MgO (magnesia) in Fm-3m, cubic, Ti_Mg-B_Mg pair, charge 0, spin 3/2, about C1 symmetry, nucleus: Ti with 6 O at 2.08 to 2.26 Å, part of the defect and with the most spin by HSE06 (remark: not checked against measurements; a state with opposed spins is lower; the ground state is unsure) -> quadrupole coupling constant eQV_zz/h for titanium-47 -24.6 MHz, EFG asymmetry parameter η 0.24